crystal & symmetry & case & theory & remark & result \\
\hline
amorphous In-Ga-Zn-O (In:Ga:Zn = 1:3:6) & - & O atom (bonded to 4 Zn; to 3 Zn without the defect; 2.78 Å from the defect) at an O vacancy holding one H (charge -1; as H on metal; the missing O was bonded to 1 Ga and 3 Zn; nearest metals Zn at 1.7 Å, Ga at 1.8 Å, Zn at 2.1 Å, Zn at 2.1 Å and Ga at 3.4 Å) & LAK on r2SCAN geometries & such values missed their lab check; a learned potential made the glass; it may ionize in a larger cell; metals trap two of the electrons, and in HSE06 such forms are almost never as stable as charge +1 & ¹⁷O quadrupole coupling constant (C_Q) 1.81 MHz \\
HfO2(001) (monoclinic, clean surface) & - & surface Hf atom (bonded to 4 O, and to N of the adsorbate; 1.0 Å below the adsorbate-free surface's top heavy atom) beside reacted SiH(NMe2)3 (split into C4H13N2Si (on Hf and O) and C2H6N (on Hf)), θ = 0.95 nm⁻² & r2SCAN on r2SCAN+rVV10 geometries & the surface is metastable, as it has a lower form; other products may be lower & ground-state Bader charge of Hf 2.53 e; Bader charge on Hf in the core-hole state, including the charge of the hole 2.62 e \\
SiH3CH3 on Si-terminated CoSi2(111) with 5.4 Co atoms per nm² preadsorbed & - & in-plane cell area 1.12 nm² & rev-vdW-DF2 & this method missed its lab check on clean surfaces; an adsorbed state may be short-lived; it may split as it lands & Ead (negative = bound) -1.82 eV \\
CoSi & P2_13 & self-supporting film (orientation (100), thickness 0.66 nm), 12 atomic planes, top and bottom Co/Si-terminated and truncated 0.87 Å above the next Co/Si plane, ordered Cl adatoms on the top face at a coverage of 5.2 nm⁻², 300 K, in-plane transport along the better-conducting <100> axis & RPBE on rescaled r2SCAN geometries & not checked against measurements; a lower magnetic state may have been missed; functionals differ widely on its moments & Sharvin conductance per width GSh/W at a Fermi-level offset of -0.2 eV 2.45 G₀/nm; Sharvin conductance per width GSh/W at a Fermi-level offset of -0.1 eV 2.04 G₀/nm; Sharvin conductance per width GSh/W at a Fermi-level offset of +0.1 eV 3.07 G₀/nm; Sharvin conductance per width GSh/W at a Fermi-level offset of +0.2 eV 3.15 G₀/nm \\
wurtzite ZnO & P63mc & N on O's site next to a vacancy of Zn, net spin 2 μB at charge +1 and 1 μB at charge 0, in a metastable form at charge +1 & DD-r2SCAN + one-dimensional multiphonon theory with HSE06 coupling & one charge is never the lowest (negative U); from an extrapolated curve; such values missed their lab check badly, and real capture can be far faster & direct multiphonon hole capture cross-section at 300 K, charge state 0 1.3e-19 cm² \\
β-Si3N4(0001) (NH2: 6.0 nm⁻², NH: 6.0 nm⁻²) & - & band of the rock of CH3 bonded to N (mixed with the antisymmetric N-C stretch of CH3 bonded to N; the 4th highest in wavenumber of 4 such; one mode per cell) at the reacting site after the step N-H* + SiMe3(NMe2) → N-SiMe2(NMe2)* + CH4, in-plane cell area of 1.5 nm² & GGA-PBEsol & not checked against measurements; the product may have lower forms; rough, from few k-points & total in-plane IR intensity per cell (both components added) 0.9 km/mol \\
alpha-Al2O3 & R-3c & Zn_{Al}–V_{O} complex, charge +2, spin 1/2, about C1 symmetry, nucleus: Zn with 5 O at 1.90 to 2.01 Å, part of the defect, 2.0 Å from the atom with the most spin & r2SCAN on HSE06 geometries & - & zinc-67 nuclear quadrupole coupling constant (NQCC) 8.34 MHz; net spin within the atom's Voronoi cell 0.129 electrons \\
(101)-oriented alpha-cristobalite SiO2 with 4.9 Q3 Si-OH surface sites per nm² & - & band of the Si-O stretch of O bonded to Mo and Si (mixed with the Mo-O stretch of O bonded to Mo and Si; one mode per cell) at the reacting site after the step O-MoOCl3* + H2S → O-MoOCl2(SH)* + HCl (earlier: MoOCl4 binds at O-H and loses Cl as HCl), in-plane cell area of 1.6 nm² & r2SCAN+rVV10 & not checked against measurements; the product may have lower forms & IR intensity per cell with the field normal to the surface 450 km/mol \\
NH-terminated TiN(111) (1 ML of NH on the sites of the next N layer) & - & Cl atom (in Cl3Zr; bonded to Zr; accepting an H bond from N; one of 3 alike) of the adsorbed product of the step N-H* + ZrCl4 → N-ZrCl3* + HCl, θ = 1.08 nm⁻² & r2SCAN ΔSCF on r2SCAN+rVV10 geometries & its lab check passed, but had no case like this; an idealized termination; the product may have lower forms & Cl 2p3/2 core-level binding energy (CLBE, Fermi-level reference, aligned to one measured peak) 198.49 eV \\
RhF6* → RhF5* + F* step on RhSi(011) with Si termination, MnP prototype, axes b < a < c, and 20.2 Rh per nm² preadsorbed & - & in-plane cell area 1.58 nm² & r2SCAN+rVV10//rev-vdW-DF2 & the same calculation in rev-vdW-DF2 missed its lab check on clean surfaces' barriers & apparent activation energy relative to the gas-phase reactant -6.29 eV; transition-state energy relative to that on the clean surface, both referenced to the gas phase 0.43 eV \\
lone Ti atom adsorbed on W(110) with both in-plane lattice constants expanded by 1.5% & - & - & r2SCAN+rVV10 & - & nearest W neighbor distance at the minimum-energy binding site 2.56 Å; Δz from the clean surface's topmost atom, at the most stable binding site 1.97 Å; Bader charge at the lowest-energy site 0.83 e; abs(ms) of the adatom from Hirshfeld partitioning, lowest-energy adsorption site 1.21 Bohr magnetons \\
anatase TiO2 & - & Cu_{Ti} center, spin magnetic moments of 5 and 4 μB in charge states +2 and +1, respectively & r²SCAN & the same atoms are lower as another defect; the host itself traps this carrier about as well; this method missed its lab check & double donor level (2+/+) above Ev 0.06 eV; double donor level (2+/+) below Ec 2.46 eV \\
InGaZnO4 & P2/m & vanadium at the Ga position, Ga and Zn ordered in rows, charge 0, spin 1, about Cs symmetry, nucleus: Ga with 5 O at 1.87 to 2.17 Å, 3.32 Å from the atom with the most spin, mean of 2 alike & PBEsol on HSE06 geometries & the isotropic part lacks core polarization & ⁶⁹Ga isotropic hyperfine coupling 26.3 MHz; axial hyperfine coupling constant b of ⁶⁹Ga (with A∥ = a + 2b) 0.55 MHz \\
gas-phase abstraction Rh(EtCp)(CO)2 + Cl → Rh(cyclo[C(CHCH3)CHCHCHCH])(CO)2 + HCl & - & - & r2SCAN-D4//ωB97X-D3(BJ) & the same calculation in ωB97M-V missed its lab check on transition metals' reaction enthalpies & 298 K reaction enthalpy -86.4 kJ mol⁻¹ \\
Ta5N6 & P6_3/mcm & diffusion of interstitial In & r²SCAN & - & QTAIM (Bader) net atomic charge of In at the saddle point 1.51 e; local magnetic moment on In in the transition state 0 Bohr magnetons; saddle-point relaxation volume 21.0 Å^3; shortest In–N separation in the transition-state geometry 2.13 Å \\
thermal ALD of NiSi2 on Si-terminated NiSi2(111) using Ni(CH2CHCH2)2 and then SiH2Cl2 & - & doses: 10 Pa for 2 s then 100 Pa for 10 s, with 5 s purges & a mean-field microkinetic model on rev-vdW-DF2 (worse than guessing on published processes) & this model missed its lab check; growth from the precursor alone may be false; the model has no sink for the precursor's carbon, so any that stays limits growth; saturation is unsure, as dense layers rebuild the surface; no growth of NiSi2; that may be false, as this functional puts deposition too far uphill; not yet steady & net Ni GPC at 100 °C 0.078 atoms/nm²; net Si GPC at 100 °C 0.037 atoms/nm² \\
adsorbate-free Co(0001) & - & reaction MoCl5 → MoCl4* + Cl* (dissociative adsorption), A = 0.84 nm² per surface cell & rev-vdW-DF2//r2SCAN+rVV10 & r2SCAN+rVV10 missed its lab check on barriers; a higher saddle may lie on the way; a lower path may exist; its electronic state is in doubt; the saddle covers only a later part of the step; the saddle covers only part of the step; the saddle may be that of another motion & barrier for the reverse reaction 0.28 eV \\
reaction Rh(hfac)(CO)2* → Rh(CF3C(O)CC(CF3)O)(CO)2* + H* on Rh(211) precovered with 5.6 O per nm² & - & 1.78 nm² cell, hfac: hexafluoroacetylacetonate & harmonic transition-state theory on rev-vdW-DF2 & this method missed its lab check on clean surfaces' barriers; may be too fast, as any rise to the separated fragments isn't counted & log10 k_fwd (s⁻¹) at 200 °C -0.5; log10 k_fwd (s⁻¹) at 300 °C 1.9; log10 k_fwd (s⁻¹) at 400 °C 3.6; log10 of the reactive sticking probability at 300 °C, assuming no blocking by the layer 0.0 \\
NiSi(010) surface step CH2CHCHC(ad) → CHCHCHC(ad) + H(ad) (Ni/Si-terminated, cell edges b < a < c) & - & - & harmonic transition-state theory on optB88-vdW//rev-vdW-DF2 & the same calculation in rev-vdW-DF2 missed its lab check on barriers & log10 k_fwd (s⁻¹) at 200 °C 4.8; log10 k_fwd (s⁻¹) at 300 °C 6.3; log10 k_fwd (s⁻¹) at 400 °C 7.3 \\
interstitial W inside the layer in free-standing monolayer WSi2N4 & - & - & dielectric-dependent range-separated hybrid r2SCAN & such values missed their lab check & double donor level (2+/+) above Ev -0.04 eV; double donor level (2+/+) below Ec 3.30 eV; vacuum-aligned ε(+2/+1) -5.83 eV; double acceptor level (−/2−) above Ev 3.34 eV; double acceptor level (−/2−) below Ec -0.08 eV; vacuum-aligned ε(-1/-2) -2.45 eV \\
ZrO2 & P42/nmc & Er on Zr's site, in the growth that favours it most, with chemical potentials relative to the elements of -8.15 eV for Er and -8.96 eV for Zr & r2SCAN with HSE06 band edges & the guest's 4f shell is frozen; not checked against measurements & energy of formation for net charge +1 with the electron chemical potential at the VBM -0.01 eV \\
clean (111) surface of gold & - & etch step CF4(g) → CF3 (on 1 Au) + F (on 3 Au) (CF4 breaking its C-F bond), surface area of 1.16 nm² per cell & rev-vdW-DF2//r2SCAN+rVV10 & not checked against measurements & Ea from the adsorbed state 2.66 eV; energy of the TS referenced to the separated reactants 2.53 eV; reverse activation barrier, Ea,rev 1.21 eV; maximum energy climb along the reaction path, from any state to a later one 2.66 eV \\
Mo(C6H6)2 adsorbed on bare Ru(0001) & - & coverage 0.99 per nm², intact & r2SCAN+rVV10 & partly dissociated, with a bond stretched by over 18%; at best metastable, as a reacted form is lower in r2SCAN+rVV10 & E_def(surface) 0.42 eV; adsorbate distortion energy 6.01 eV \\
NbN & P-6m2 & Ni on N's site & RPBE on r2SCAN geometries & not checked against measurements & dissolution energy of Ni with bulk Ni and N2 as reference states 6.48 eV \\
outward diffusion of N at the ferromagnetic Ni(111) surface & - & the most weakly bound atom of an adsorbed layer of 4.2 N atoms/nm² (2 per cell), with the others left on the surface, from its most stable site 2.15 to 4.3 Å deep to that up to 2.15 Å deep & BEEF-vdW + harmonic transition-state theory on rescaled rev-vdW-DF2 geometries and vibrations & not checked against measurements & common logarithm of the first-order rate constant (s⁻¹) at 200 °C -3.8; common logarithm of the first-order rate constant (s⁻¹) at 300 °C -0.9; common logarithm of the first-order rate constant (s⁻¹) at 400 °C 1.2 \\
non-crystalline Ga2O3 & - & H atom (neighbours Ga at 1.57 Å (which has 4 O); nearest O at 2.50 and 2.64 Å) at interstitial H (charge -1; as H on metal; nearest metals Ga at 1.6 Å, Ga at 2.5 Å, Ga at 3.0 Å, Ga at 3.2 Å and Ga at 3.3 Å) & r²SCAN & such values missed their lab check, which had only other elements; a learned potential made the glass; usually not the lowest form at this charge; includes a lasting rearrangement of the glass & ²H C_Q 0.073 MHz; electric field gradient asymmetry parameter 0.02 \\
GaN(10-10), with one NH2 on each top Ga and one H on each top N, after adsorbing 6.1 HF per nm² & - & 0.99 nm² cell & rev-vdW-DF2//r2SCAN+rVV10 & - & vacuum potential energy step change from the unmodified surface, relative to the deep-slab potential 0.26 eV \\
product complex of the gas-phase protolysis Rh(EtCp)(CO)2 + HBr → RhBr(CO)2 + EtCpH & - & singlet; EtCpH: 1-ethylcyclopentadiene & ωB97X-D3(BJ) & - & Rh-C bond length (bond that breaks during the reaction) 2.31 Å; bond order (Mayer) of the Rh–C bond broken on going from reactants to products 0.74; H-Br bond length (bond that breaks during the reaction) 5.12 Å; bond order (Mayer) of the H–Br bond broken on going from reactants to products 0.00; Rh-Br internuclear distance for the bond formed in going from reactants to products 2.45 Å; Mayer bond order of the Rh–Br bond formed in the reaction 0.72 \\
otherwise H-covered Si(001)-2×1 & - & band of the rock of GeH2 bonded to two Ge (mixed with the rock of GeH3 bonded to Ge; one mode per cell) at the reacting site after the step Ge2H6(g) → Ge2H5* + H* (at the two atoms of one dimer (bare Ge and bare Ge)), 2.4 nm² cell & r2SCAN+rVV10 & the product may have lower forms & harmonic vibrational frequency 311 cm⁻¹; harmonic band position after H → D exchange 236 cm⁻¹ \\
non-crystalline Ga-Zn oxide of metal composition Ga:Zn = 1:1 & - & O atom (of a hydroxyl; neighbours Ga at 1.85 Å (which has 4 O), Zn at 1.97 Å (4 O); H at 0.971 Å; 0.97 Å from the defect) at interstitial H (charge +1; as a hydroxyl; nearest metals Ga at 2.4 Å, Zn at 2.6 Å, Ga at 2.7 Å, Zn at 2.9 Å and Ga at 3.1 Å) & HSE06 on r2SCAN geometries & such values missed their lab check; a learned potential made the glass & ¹⁷O quadrupole coupling constant (C_Q) 7.10 MHz; electric field gradient asymmetry parameter 0.79 \\
adsorbate-free Mo(110) & - & C atom (bonded to 2 H, O and C; one of 4 alike) of intact adsorbed Hf(OEt)4, θ = 0.65 nm⁻² & r2SCAN+rVV10 & - & C-H bond distance 1.10 Å; C-O bond distance 1.43 Å; carbon–carbon bond length 1.51 Å; Δz above the uppermost heavy atom of the adsorbate-free surface 3.1 Å \\
single Rh adatom on 1L-WS2 & - & - & r2SCAN+rVV10 & this method missed its lab check on metal adatoms & adatom adsorption energy, E_ads = E(slab+atom) − E(slab) − E(atom) -2.668 eV \\